First-principles data

Within rVV10, CdI4V (space group C2/m) is found to have a cell volume per atom of 34.5 Å³/atom.
Within r2SCAN, Br6Fr2Nb (space group Fm-3m) is found to have a cell volume per atom of 36.9 Å³/atom.
Within MACE-MPA-0 (machine-learned potential), Cr4V5Zn (space group P4/mmm) is found to have a cell volume per atom of 12.8 Å³/atom.
ordered Zr0.25Ti0.75N (space group Pmmm) was studied in PET-OMat-S (machine-learned potential), where its cell volume per atom equals 10.3 Å³/atom.
Au2InMg3 (space group P4/mmm) was studied in PBEsol, where its cell volume per atom equals 19.0 Å³/atom.
In2La3 (space group Immm) was studied in r2SCAN, where its cell volume per atom equals 32.2 Å³/atom.
Cl6SrTh (space group R-3) was studied in PBEsol, where its cell volume per atom equals 31.9 Å³/atom.
TiPtPd2 (space group P4/mmm) was studied in EAM (force field), where its cell volume per atom equals 15.5 Å³/atom.
Within HSE06+D3, PtS6SeTe (space group Cm) is found to have a cell volume per atom of 23.1 Å³/atom.
NaSr2Pb2B3N6 (space group Fmmm) was studied in PET-OMAD-S (machine-learned potential), where its cell volume per atom equals 15.0 Å³/atom.
Within MACE-MPA-0 (machine-learned potential), Ag2AlBO4 (space group I-4) is found to have a cell volume per atom of 11.3 Å³/atom.
EuCrO3 (space group Pnma) was studied in PBEsol (remark: not the ground state), where its cell volume per atom equals 10.9 Å³/atom.